Calculated properties

The (11-20) surface of In5N2P3 [R3m] (3.9 Å film) was studied in DFT (PBEsol), where its ionization potential equals 5.46 eV. A (100)-oriented surface of SnSiO4 [C2, monoclinic] (9.9 Å thick) was studied in PBE+D3, where its ionization potential equals 6.91 eV.